## Ag3SbTe4 (C2/m), neutral point defect Vac_Te (next to 5 Ag and 1 Sb), 24-atom cell
DFT (r2SCAN) results
density of states within about 0.4 eV of the Fermi energy: 0.416 states/eV per atom

## B20 NiSi (P213), Co substituting for Ni, 1 in 16
rMS-RPBEl results
remark: doubtful: the average over energy may be far from the value at the Fermi level itself, and can even change the other way
density of states within about 0.4 eV of the Fermi energy: 0.331 states/eV per atom